formula	case	theory	remark	result
non-crystalline Al2O3 with 7.2 surface OH groups per square nanometer	reaction Mo(CO)6 → Mo(CO)5* + CO at a full inhibitor layer of 1,3-dimethylimidazol-2-ylidene (bound by IMe → IMe*; 0.9 per nm²), A = 1.11 nm², P = 10 Pa	transition-state theory on ωB97M-V//r2SCAN+rVV10	not checked against measurements; one patch of a glass that a learned potential made; the slab has a lower form; with estimated vibrations	activation energy for reaction out of the adsorbed state from the Arrhenius equation at 250 °C 1.10 eV; log10[k(250 °C)/s⁻¹] for the adsorbed precursor state reacting 2.0; lg(k_rev/s⁻¹), T = 250 °C 6.1; base-10 logarithm of the reactive sticking coefficient, 250 °C -6.9
non-crystalline SiO2 with 4.1 surface OH groups per square nanometer	reaction Mo(CO)6 → Mo(CO)5* + CO at a full inhibitor layer of bis(dimethylamino)dimethylsilane (bound by SiMe2(NMe2)2 + H* → SiC4H12N* + C2H7N; 2.1 per nm²), A = 1.45 nm², P = 10 Pa	transition-state theory on HSE06-D3(BJ)//r2SCAN+rVV10	not checked against measurements; one patch of a glass that a learned potential made; the slab has a lower form; with estimated vibrations	activation energy for reaction out of the adsorbed state from the Arrhenius equation at 250 °C 1.62 eV; log10[k(250 °C)/s⁻¹] for the adsorbed precursor state reacting -3.1; lg(k_rev/s⁻¹), T = 250 °C 9.9; base-10 logarithm of the reactive sticking coefficient, 250 °C -14.8
bare Cu(111)	reaction Ru(EtCp)2 → C14H17Ru* + H* (by C-H scission; Ru(EtCp)2 = bis(ethylcyclopentadienyl)ruthenium) at a full inhibitor layer of butanethiol (bound by BuSH → C4H9S* + ½ H2; 6.1 per nm²), 1.48 nm² cell, gas at 10 Pa	transition-state theory on r2SCAN+rVV10	not checked against measurements; a surface atom is drawn up, over an unknown barrier; from a constrained structure, not a true saddle; with estimated vibrations	activation energy for reaction out of the adsorbed state from the Arrhenius equation at 250 °C 3.27 eV; log₁₀ of the Arrhenius prefactor for the surface reaction starting from the adsorbed state, in s⁻¹, at 250 °C 13.9; log10[k(250 °C)/s⁻¹] for the adsorbed precursor state reacting -17.7; base-10 logarithm of the reactive sticking coefficient, 250 °C -32.7
amorphous Si3N4 with 4.3×10¹⁴ cm⁻² NH2 and 4.3×10¹⁴ cm⁻² NH	reaction N-H* + MoCl5 → N-MoCl4* + HCl at a full inhibitor layer of pinacolborane (bound by HBpin + H* → BC6H12O2* + H2; 1.7 per nm²), less one molecule per cell,, A = 1.16 nm², P = 10 Pa	transition-state theory on rev-vdW-DF2//r2SCAN+rVV10	not checked against measurements; its edge-sharing tetrahedra may be unusually reactive; one patch of a glass that a learned potential made; the slab has a lower form; with estimated vibrations	activation energy for reaction out of the adsorbed state from the Arrhenius equation at 400 °C 0.62 eV; log10[k(400 °C)/s⁻¹] for the adsorbed precursor state reacting 8.6; lg(k_rev/s⁻¹), T = 400 °C 10.4; base-10 logarithm of the reactive sticking coefficient, 400 °C -0.8
clean Ru(0001)	reaction HfCl4 → HfCl3* + Cl* at a full inhibitor layer of butanoic acid (bound by nPrCOOH → C4H7O2* + ½ H2; 6.3 per nm²), less one molecule per cell,, A = 1.57 nm², P = 10 Pa	transition-state theory on rev-vdW-DF2//r2SCAN+rVV10	not checked against measurements; from a constrained structure, not a true saddle; the inhibitors move aside, over an unknown barrier; the top may be a constrained point on the way into the layer; with estimated vibrations	activation energy for reaction out of the adsorbed state from the Arrhenius equation at 250 °C 0.96 eV; log10[k(250 °C)/s⁻¹] for the adsorbed precursor state reacting 2.8; base-10 logarithm of the reactive sticking coefficient, 250 °C -11.9
non-crystalline HfO2 with 6.7 surface OH groups per square nanometer	reaction O-[C3H9Si]* + HfI4 → O-HfI3* + [C3H9Si]I at a full inhibitor layer of (dimethylamino)trimethylsilane (bound by SiMe3(NMe2) + H* → SiC3H9* + C2H7N; 2.5 per nm²), A = 1.19 nm², P = 10 Pa	transition-state theory on optB88-vdW//r2SCAN+rVV10	not checked against measurements; from a constrained structure, not a true saddle; one patch of a glass that a learned potential made; with estimated vibrations	activation energy for reaction out of the adsorbed state from the Arrhenius equation at 250 °C 0.88 eV; log10[k(250 °C)/s⁻¹] for the adsorbed precursor state reacting 4.6; base-10 logarithm of the reactive sticking coefficient, 250 °C -5.3
O-covered TiN(111) (1 ML O in the sites the next N layer would occupy), 1/3 of the O carrying H	reaction O-H* + HfCp2Cl2 → O-Hf(C5H5)2Cl* + HCl (HfCp2Cl2 = dichlorobis(cyclopentadienyl)hafnium), A = 0.93 nm², P = 10 Pa	transition-state theory on rev-vdW-DF2//r2SCAN+rVV10	this method missed its lab check on sticking probabilities; a lower path may exist	activation energy for reaction out of the adsorbed state from the Arrhenius equation at 250 °C 1.42 eV; log10[k(250 °C)/s⁻¹] for the adsorbed precursor state reacting -2.4; lg(k_rev/s⁻¹), T = 250 °C 8.5; base-10 logarithm of the reactive sticking coefficient, 250 °C -12.3
clean W(110)	reaction [C6H4N3]H* + HfCp(NMe2)3 → [C6H4N3]Hf(C5H5)(NMe2)2* + HNMe2 (HfCp(NMe2)3 = (cyclopentadienyl)tris(dimethylamido)hafnium) at a full inhibitor layer of benzotriazole (bound by benzotriazole → C6H5N3*; 2.0 per nm²), A = 1.48 nm², P = 10 Pa	transition-state theory on rev-vdW-DF2//r2SCAN+rVV10	not checked against measurements; a spectator ligand has slipped on or left its metal; from a constrained structure, not a true saddle; with estimated vibrations	activation energy for reaction out of the adsorbed state from the Arrhenius equation at 250 °C 1.08 eV; log10[k(250 °C)/s⁻¹] for the adsorbed precursor state reacting -2.2; base-10 logarithm of the reactive sticking coefficient, 250 °C -12.4
clean Mo(110)	reaction MoO2Cl2 → MoOCl2* + O* at a full inhibitor layer of acetylacetone (enol) (bound by Hacac → C5H7O2* + ½ H2; 3.3 per nm²), A = 1.54 nm², P = 10 Pa	transition-state theory on optB88-vdW//r2SCAN+rVV10	not checked against measurements; from a constrained structure, not a true saddle; the adsorbed precursor is ionized, so this holds only at about one per cell; the inhibitors move aside, over an unknown barrier; the top may be a constrained point on the way into the layer; with estimated vibrations	activation energy for reaction out of the adsorbed state from the Arrhenius equation at 400 °C 0.82 eV; log10[k(400 °C)/s⁻¹] for the adsorbed precursor state reacting 5.7; base-10 logarithm of the per-site forward rate in s⁻¹ at 400 °C, assuming no reverse reaction -1.4